First-principles data

LAK on r²SCAN geometries gives an O atom (neighbours Ga at 1.94 Å (which has 4 O), Zn at 2.00 Å (5 O), Zn at 2.03 Å (4 O), In at 2.17 Å (5 O); 2.52 Å from the defect) at an O vacancy (charge +2; the missing O was bonded to 1 In, 1 Ga and 2 Zn; nearest metals Ga at 2.2 Å, Zn at 2.2 Å, Zn at 2.3 Å, In at 2.5 Å and Zn at 2.9 Å) in In-Ga-Zn oxide (amorphous, 1:3:6 metal atomic ratio) (remark: such values missed their lab check; a learned potential made the glass) a quadrupole coupling C_Q of ¹⁷O of 3.23 MHz and a field-gradient asymmetry η of 0.48.
LAK on r²SCAN geometries predicts that an O atom (bonded to 2 In and 2 Zn; 3.27 Å from the defect) at interstitial H (charge -1; as a hydroxyl; nearest metals Zn at 2.6 Å, In at 2.7 Å, Ga at 2.8 Å, Zn at 2.8 Å and In at 2.8 Å) in amorphous In-Ga-Zn oxide (In:Ga:Zn = 5:1:6) (remark: such values missed their lab check; a learned potential made the glass; it may ionize in a larger cell; metals trap two of the electrons, and in HSE06 such forms are almost never as stable as charge +1) has a quadrupole coupling C_Q of ¹⁷O of 2.49 MHz.
r²SCAN with semicore states predicts that an O atom (bonded to 3 Ga at 1.86 to 1.90 Å) (the 3rd highest in coupling of 3 such) in amorphous oxide of Ga and Zn in the atomic ratio 5:1 (quenched structure 7, no defects) (remark: such values missed their lab check; a learned potential made the glass) has a quadrupole coupling C_Q of ¹⁷O of 5.63 MHz.
LAK on r²SCAN geometries gives an O atom (bonded to 4 Zn at 1.96 to 2.03 Å) in amorphous oxide of Ga and Zn in the atomic ratio 1:5 (quenched structure 4, no defects) (remark: such values missed their lab check; a learned potential made the glass) a quadrupole coupling C_Q of ¹⁷O of 3.17 MHz.
r²SCAN with semicore states gives an O atom (bonded to 1 In and 2 Ga at 1.86 to 2.12 Å) in amorphous In-Ga-Zn oxide (In:Ga:Zn = 2:1:2) (defect-free, quenched sample 6) (remark: such values missed their lab check; a learned potential made the glass) a quadrupole coupling C_Q of ¹⁷O of 4.31 MHz.
LAK on r²SCAN geometries predicts that an O atom (bonded to 1 In and 2 Ga at 1.86 to 2.14 Å) in In-Ga-Zn oxide (amorphous, 1:4:1 metal atomic ratio) (quenched structure 6, no defects) (remark: such values missed their lab check; a learned potential made the glass) has a quadrupole coupling C_Q of ¹⁷O of 5.34 MHz.
r²SCAN with semicore states predicts that an O atom (bonded to 3 In and 1 Zn at 2.11 to 2.17 Å) in amorphous oxide of In and Zn in the atomic ratio 2:1 (quenched structure 7, no defects) (remark: such values missed their lab check; a learned potential made the glass) has a quadrupole coupling C_Q of ¹⁷O of 2.23 MHz.
r²SCAN with semicore states gives an O atom (bonded to 2 Ga and 1 Zn at 1.83 to 2.01 Å) in amorphous oxide of Ga and Zn in the atomic ratio 1:1 (quenched structure 4, no defects) (remark: such values missed their lab check; a learned potential made the glass) a quadrupole coupling C_Q of ¹⁷O of 3.93 MHz.
r2SCAN predicts that an O atom (bonded to 1 In, 1 Ga and 1 Zn; 2.54 Å from the defect) at interstitial H (charge -1; as H on metal; nearest metals Zn at 1.8 Å, In at 1.8 Å, In at 2.7 Å, Zn at 3.3 Å and Zn at 3.3 Å) in In-Ga-Zn oxide (amorphous, 3:2:1 metal atomic ratio) (remark: such values missed their lab check; a learned potential made the glass; usually not the lowest form at this charge) has a quadrupole coupling C_Q of ¹⁷O of 5.30 MHz and a field-gradient asymmetry η of 0.09.
LAK on r²SCAN geometries gives an O atom (bonded to 1 In, 1 Ga and 1 Zn; to 1 In, 1 Ga and 2 Zn without the defect; 3.29 Å from the defect) at an O vacancy holding one H (charge +1; as H on metal; the missing O was bonded to 3 In; nearest metals In at 2.1 Å, In at 2.3 Å, In at 2.5 Å, In at 3.1 Å and In at 3.2 Å) in amorphous In-Ga-Zn oxide (In:Ga:Zn = 4:1:1) (remark: such values missed their lab check; a learned potential made the glass) a quadrupole coupling C_Q of ¹⁷O of -2.82 MHz.
r2SCAN predicts that an O atom (bonded to 2 In and 1 Ga; 1.87 Å from the defect) at interstitial H (charge +1; as a hydroxyl; nearest metals Ga at 2.3 Å, In at 2.6 Å, In at 2.8 Å, Ga at 3.1 Å and In at 3.2 Å) in In-Ga-Zn oxide (amorphous, 2:1:1 metal atomic ratio) (remark: such values missed their lab check; a learned potential made the glass; includes a lasting rearrangement of the glass) has a quadrupole coupling C_Q of ¹⁷O of 3.49 MHz and a field-gradient asymmetry η of 0.12.
r2SCAN gives an O atom (bonded to 4 In; 2.80 Å from the defect) at interstitial H (charge -1; as a hydroxyl; nearest metals In at 2.6 Å, In at 2.7 Å, In at 2.8 Å, In at 2.8 Å and In at 2.9 Å) in amorphous-phase In2O3 (remark: such values missed their lab check; a learned potential made the glass; metals trap two of the electrons, and in HSE06 such forms are almost never as stable as charge +1; includes a lasting rearrangement of the glass) a quadrupole coupling C_Q of ¹⁷O of -3.21 MHz and a field-gradient asymmetry η of 0.54.
HSE06 on r²SCAN geometries predicts that an O atom (bonded to 4 Zn; 3.31 Å from the defect) at interstitial H (charge -1; as H on metal; nearest metals Zn at 1.7 Å, Zn at 1.7 Å, Zn at 2.6 Å, Zn at 2.7 Å and Zn at 2.9 Å) in amorphous oxide of In and Zn in the atomic ratio 1:2 (remark: such values missed their lab check; a learned potential made the glass; usually not the lowest form at this charge; includes a lasting rearrangement of the glass; the sign means little, as η is near 1) has a quadrupole coupling C_Q of ¹⁷O of 2.31 MHz.
r²SCAN with semicore states predicts that an O atom (bonded to 2 Ga and 1 Zn at 1.84 to 2.14 Å) in In-Ga-Zn oxide (amorphous, 2:3:1 metal atomic ratio) (quenched structure 4, no defects) (remark: such values missed their lab check; a learned potential made the glass) has a quadrupole coupling C_Q of ¹⁷O of 3.78 MHz.
LAK on r²SCAN geometries gives an O atom (bonded to 2 Ga and 1 Zn; 3.57 Å from the defect) at an O vacancy holding one H (charge -1; as H on metal; the missing O was bonded to 2 Ga and 1 Zn; nearest metals Ga at 1.4 Å, Zn at 1.8 Å, Ga at 2.2 Å, Ga at 3.1 Å and Ga at 3.2 Å) in amorphous oxide of Ga and Zn in the atomic ratio 2:1 (remark: such values missed their lab check; a learned potential made the glass; metals trap two of the electrons; the sign means little, as η is near 1) a quadrupole coupling C_Q of ¹⁷O of -3.97 MHz.
r2SCAN gives an O atom (bonded to 2 In and 1 Ga; 4.00 Å from the defect) at an O vacancy (charge +2; the missing O was bonded to 2 In and 1 Ga; nearest metals In at 2.3 Å, Ga at 2.3 Å, In at 2.4 Å, Ga at 3.2 Å and In at 3.4 Å) in amorphous In-Ga oxide (In:Ga = 3:1) (remark: such values missed their lab check; a learned potential made the glass; includes a lasting rearrangement of the glass) a quadrupole coupling C_Q of ¹⁷O of 5.27 MHz and a field-gradient asymmetry η of 0.40.